Calculated properties

r²SCAN run on tetragonal SrCuIn3 (#107), Fe dopant on a Cu site (Fe_Cu), 1 out of 5 (remark: doubtful) finished: net spin magnetic moment per cell = 2.916 Bohr magnetons
HSE run on cubic Ni2Zn3Ge (#227), Fe dopant on a Ni site (Fe_Ni), 1 out of 8 (remark: doubtful) finished: net spin magnetic moment per cell = 2.683 Bohr magnetons
r²SCAN+D3(BJ)-ATM run on triclinic In3Al3N4P2 (#1), Ge dopant on a P site (Ge_P) (next to 4 Al), 1 out of 4 (remark: doubtful: the moment doesn't fit the electron count, so bands are partly filled on this k-mesh) finished: net spin magnetic moment per cell = 0.562 Bohr magnetons, highest spin moment of any atom = 0.093 Bohr magnetons
BEEF-vdW run on rhombohedral LiNiF3 (#148), neutral Ni-on-Li antisite defect (Ni_Li), 40-atom simulation cell (remark: doubtful: the moment doesn't fit the electron count, so bands are partly filled on this k-mesh) finished: net spin magnetic moment per cell = 1.548 Bohr magnetons, highest spin moment of any atom = 1.618 Bohr magnetons
r²SCAN run on trigonal Ba3Ru2NiO9 (#164), Co dopant on a Ru site (Co_Ru), 1 out of 4 (remark: not the ground state; doubtful) finished: net spin magnetic moment per cell = 15 Bohr magnetons, highest spin moment of any atom = 2.502 Bohr magnetons
GGA-PBEsol run on Al4P2AsSb (Amm2), neutral As vacancy, 32-atom cell (remark: doubtful: the moment doesn't fit the electron count, so bands are partly filled on this k-mesh) finished: net spin magnetic moment per cell = 0.556 Bohr magnetons, highest spin moment of any atom = 0.040 Bohr magnetons
r²SCAN+D3(BJ)-ATM run on rhombohedral Y3AlO6 (#148), neutral Al-site vacancy (V_Al) (site 1 of 2), 40-atom simulation cell finished: net spin magnetic moment per cell = 3 Bohr magnetons, highest spin moment of any atom = 0.336 Bohr magnetons
AM05 run on tetragonal BaZrN2 (#122), C dopant on a N site (C_N), 25% C doping finished: net spin magnetic moment per cell = 0.991 Bohr magnetons, highest spin moment of any atom = 0.307 Bohr magnetons